Simulation summary

We ran r2SCAN+rVV10 on a neutral Si atom on Ga's site in bare GaP(001)(2×4) mixed-dimer surface (slab model with a 2.36 nm² lateral cell) (remark: the reference's carrier lies at the surface, so it depends on that one's depth) and found that its Si Bader charge, top atomic layer is 0.39 e, its Bader charge of the Si atom (in the second atomic layer (a fourfold site next to one cation)) is 1.34 e, its Bader charge of the Si atom (in the second atomic layer (a fourfold site next to two cations)) is 0.72 e, its Bader charge of the Si atom (in the second atomic layer (a threefold site next to one cation)) is 0.80 e, its atoms-in-molecules charge of Si, fourth atomic layer is 2.12 e and its q(Si) from Bader partitioning, layer 6 is 2.06 e.
We ran DFT (r2SCAN) on Pt diffusion by exchange with a vacancy in TiSi in Pnma, #62 (replacing silicon, paired with a silicon vacancy, with b < c < a) and found that its QTAIM (Bader) net atomic charge of Pt at the saddle point is -2.28 e, its magnetic moment of Pt at the transition state is 0.01 μ_B, its relaxation volume at the saddle point is 11.1 Å³, its shortest Pt–Si separation in the transition-state geometry is 2.38 Å and its shortest Pt–Ti separation in the transition-state geometry is 2.46 Å.
We ran LAK ΔSCF on r2SCAN geometries on an O atom (of a hydroxyl; neighbours In at 2.19 Å (which has 6 O), In at 2.32 Å (6 O), In at 2.43 Å (7 O); H at 0.976 Å; 0.98 Å from the defect) at interstitial H (charge +1; as a hydroxyl; nearest metals In at 2.4 Å, In at 2.7 Å, In at 2.7 Å, In at 2.8 Å and In at 2.8 Å) in amorphous form of In2O3 (remark: a learned potential made the glass; without the cell's charged background, about 0.2 eV higher per unit of positive charge) and found that its XPS chemical shift ΔEb of the O 1s level relative to its mean in the defect-free film is 1.54 eV.
We ran optB88-vdW//rev-vdW-DF2 on (CH3)3CNH2* → CH3C(CH2)(CH3)NH2* + H* on Ir(111) precovered with 2.9 PF3/nm² (slab area 1.03 × 10⁻¹⁴ cm² per cell) (remark: the same calculation in rev-vdW-DF2 missed its lab check on clean surfaces' barriers) and found that its activation energy (Ea) relative to the adsorbed reactant state is 0.97 eV and its change in transition-state energy from the clean surface, with both energies relative to the gas is -0.01 eV.
We ran DFT (r2SCAN) on an O atom (bonded to 4 Zn; 2.90 Å from the defect) at an O vacancy holding one H (charge +1; as H on metal; the missing O was bonded to 1 In and 3 Zn; nearest metals Zn at 1.7 Å, Zn at 2.2 Å, In at 2.2 Å, Zn at 2.5 Å and Zn at 3.2 Å) in amorphous In-Zn oxide (In:Zn = 1:3) (remark: such values missed their lab check; a learned potential made the glass) and found that its nuclear quadrupole coupling constant C_Q of ¹⁷O is -2.71 MHz and its asymmetry parameter η of the electric field gradient tensor is 0.78.
When HCOOH* dissociation to COOH* and H* on the Rh(111) surface at a Cp precoverage of 1.3 nm⁻² (slab area 1.57 × 10⁻¹⁴ cm² per cell) is calculated with RPBE//rev-vdW-DF2 (remark: not checked against measurements), the reaction energy for separately adsorbed reactants and products is -0.48 eV.
When the band of the C-H stretch of CH3 bonded to N (the highest in wavenumber of 4 such; one mode per cell) at the reacting site after the step Hf(NMe2)4 → Hf(NMe2)3* + NMe2* on Ru(0001) + 1/4 ML O (hcp hollows, 2×2) (computational cell 1.0 nm² in area) is calculated with rev-vdW-DF2 (remark: such values missed their lab check in r2SCAN+rVV10; the product may have lower forms), the harmonic frequency ω is 3013 cm⁻¹.
When Pt on Mo's site in 2H-MoTe2 in P63/mmc is calculated with G₀W₀@r2SCAN + r2SCAN+rVV10 relaxation energies (remark: spin-orbit coupling matters here, and is left out; less sure for a partly filled d or f shell; a charge may not be stable; not converged with the cell's size; not checked against measurements), the (2+/+) double donor level above the valence band is -0.08 eV and the (-/2-) double acceptor level above the valence band is 0.96 eV.
We ran LAK on r2SCAN geometries on an O atom (bonded to 2 In and 2 Zn; 3.36 Å from the defect) at interstitial H (charge +1; as a hydroxyl; nearest metals Zn at 2.5 Å, Zn at 2.5 Å, In at 2.7 Å, In at 2.7 Å and In at 2.7 Å) in amorphous indium gallium zinc oxide with an atomic ratio of In:Ga:Zn = 1:1:2 (remark: such values missed their lab check; a learned potential made the glass; includes a lasting rearrangement of the glass) and found that its nuclear quadrupole coupling constant C_Q of ¹⁷O is -2.86 MHz.
When BAs (F-43m) with Si on 6.25% of the As sites (2.3×10²¹ cm⁻³) (periodic array of neutral dopants, at the undoped r2SCAN lattice, no spin-orbit coupling) is calculated with TASK on r2SCAN geometries (remark: the same calculation in HSE06 missed its lab check), the m*_opt (holes) is 0.350 m_0 and the bare plasma frequency ωp is 3.00 eV.
We ran HSE06 ΔSCF on an O atom (bonded to 4 Al at 1.94 to 2.17 Å; 2.7 Å from the defect's centre; 2.0 Å into the amorphous Al2O3 from the interface) at an O vacancy (charge +2; 1.9 Å into the amorphous Al2O3 from the interface) in a stack of amorphous Al2O3 on an amorphous InGa3Zn2O8 substrate (remark: atoms' shifts narrowly missed their lab check; one small model of the interface) and found that its O 1s core-level shift with respect to the mean binding energy in the interior of a-Al2O3 without the defect is 1.01 eV.
When an H atom (neighbours Zn at 1.87 Å (which has 3 O), In at 1.97 Å (5 O), In at 2.18 Å (4 O); nearest O at 2.71 and 2.73 Å) at an O vacancy holding one H (charge +1; as H on metal; the missing O was bonded to 2 In and 1 Zn; nearest metals In at 2.0 Å, Zn at 2.1 Å, In at 2.1 Å, Zn at 2.9 Å and Ga at 3.6 Å) in amorphous indium gallium zinc oxide with an atomic ratio of In:Ga:Zn = 2:1:2 is calculated with HSE06 on r2SCAN geometries (remark: such values missed their lab check, which had only other elements; a learned potential made the glass; the sign means little, as η is near 1), the C_Q(²H) is -0.035 MHz and the asymmetry parameter η of the electric field gradient tensor is 0.97.
When the reaction HCl(g) → HCl(surface, split or whole) on 4H-SiC(11-20) + 14.9 HCl/nm² (adsorbed on the bare surface) (periodic surface cell, 1.07 nm² in area) is calculated with r2SCAN+rVV10 (remark: this method missed its lab check on metals; a rebuilt layer, which a real surface needn't reach), the mean ΔE_rxn from zero up to this coverage is -2.03 eV and the average reaction energy from 11.2 per nm² to this coverage is -0.62 eV.
We ran BEEF-vdW on rescaled rev-vdW-DF2 geometries on subsurface interstitial H under the Cu(100) surface (the most weakly bound atom of an adsorbed layer of 15.4 H atoms/nm² (9 per cell), with the others left on the surface, most stable site up to 2.15 Å deep) (remark: the same calculation in rev-vdW-DF2 missed its lab check on pure metals; a host atom moved far off its site; metastable, as a structure with another adatom moved lies lower) and found that its energy referenced to hydrogen adsorbed on the surface is -0.30 eV.
We ran r2SCAN+rVV10//rev-vdW-DF2 on NH3 adsorbed on N-precovered (5.9 nm⁻²) Si-terminated NbSi2(10-12) (slab area 1.53 × 10⁻¹⁴ cm² per cell) (remark: the same calculation in rev-vdW-DF2 missed its lab check on clean surfaces; the surface itself rearranges; the layer rearranges into a lower form than its reference; an adsorbed state may be short-lived) and found that its surface binding energy of the adsorbate, Eb (negative if bound) is -1.25 eV and its change in adsorption energy relative to the clean surface (positive = weaker binding) is -0.28 eV.
When inward migration of fluorine at the Al/Ru-terminated (110) surface of RuAl (5.3 F/nm² (4/cell), weakest-bound adatom, surface → subsurface (≤ 2.15 Å deep), most stable site of each, rest on the surface) is calculated with RPBE + harmonic transition-state theory on rescaled rev-vdW-DF2 geometries and vibrations (remark: not checked against measurements), the log₁₀(k/s⁻¹) at 200 °C is -32.7, the log₁₀(k/s⁻¹) at 300 °C is -24.9 and the log₁₀(k/s⁻¹) at 400 °C is -19.4.
We ran PBE0-D3(BJ)/SMD//B3LYP-D4 on scission of the Si–P linkage in SiH2(OH)–PH2 (cluster representing Si:P) by the NH2O⁻ anion in water (3 additional explicit water molecules, 1 M etchant, associative mechanism) (remark: this method missed its lab check; the change with temperature is unreliable) and found that its lg(k/s⁻¹) per bond from Eyring theory at 80 °C and c(etchant) = 1 mol/L is 7.5.
When O-site Cl in monoclinic ZrO2 (at the O site with 3 Zr neighbors (average distance 2.09 Å), spin moment 0 μB in the +3 charge state and 1 μB in the +2 charge state, with the +2 charge state in a metastable structure) is calculated with hybrid DFT (HSE06) (remark: it has rearranged away from the named sites; the same atoms are lower as another defect; one charge is never the lowest (negative U); one vibration describes it poorly; the host also self-traps holes; such barriers missed their lab check, and real ones can be far lower), the classical hole-capture energy barrier from the crossing of the configuration-coordinate curves, initial charge +2 is 0.52 eV.
When H interstitial near the nitrided SiO2–4H-SiC(11-20) interface (4.9 Å into the amorphous SiO2 from interface 2, bonded to 1 O at charge +1, bonded to 1 Si at charge -1, Fermi level at the VBM of 4H-SiC, against H2 molecules) is calculated with DFT (r2SCAN) (remark: one site in one model; its depth differs with its charge; not checked against measurements), the defect formation energy in charge state -1 is 3.50 eV.
We ran r2SCAN+rVV10 on the band of the bend of SiH bonded to two Ge and Si (2 modes per cell) at the reacting site after the step AsH3(g) → AsH2* + H* (at the two atoms of one dimer (bare Si and bare Si)) on clean (001) surface of Si0.25Ge0.75, 2×1-reconstructed (computational cell 2.5 nm² in area) (remark: the product may have lower forms) and found that its harmonic wave number of the lowest-energy mode in the band is 608 cm⁻¹ and its maximum harmonic wavenumber among the band's modes is 616 cm⁻¹.
When the reaction NH3(g) → NH2* + H* (dissociative adsorption; NH2 goes to the B atom and H to the N atom) at two bonded surface atoms (bare B and bare N) on clean GaN(10-10) (1.32 nm² cell) is calculated with ωB97M-V//r2SCAN+rVV10 (remark: not checked against measurements), the E(product) − E(separated reactants) is -1.23 eV.
When Al-site Ca in Ti2AlC in P63/mmc, #194 is calculated with RPBE on r2SCAN geometries (remark: not checked against measurements), the heat of solution of calcium (references: bulk Ca and bulk Al) is 2.34 eV.
We ran DFT (r2SCAN) on a Zn atom (bonded to 6 O; to 5 O without the defect; 2.62 Å from the defect) at interstitial H (charge -1; as a hydroxyl; nearest metals Zn at 2.4 Å, Zn at 2.5 Å, Zn at 2.5 Å, Zn at 2.6 Å and In at 3.0 Å) in a-InZnO (In:Zn = 2:1) (remark: such values missed their lab check; a learned potential made the glass; it may ionize in a larger cell; metals trap two of the electrons, and in HSE06 such forms are almost never as stable as charge +1) and found that its C_Q(⁶⁷Zn) is -15.1 MHz and its asymmetry parameter η of the electric field gradient tensor is 0.53.
When the reaction COH* → CO* + H* on Al-terminated D023-ZrAl3(110) is calculated with harmonic transition-state theory on RPBE//rev-vdW-DF2, the log10 of the rate constant of the forward reaction in s⁻¹ at 200 °C is 9.0, the log10 of the rate constant of the forward reaction in s⁻¹ at 300 °C is 9.7, the log10 of the rate constant of the forward reaction in s⁻¹ at 400 °C is 10.3 and the log10 of the backward rate constant in site⁻¹ s⁻¹ at 300 °C and unit coverages is -2.5.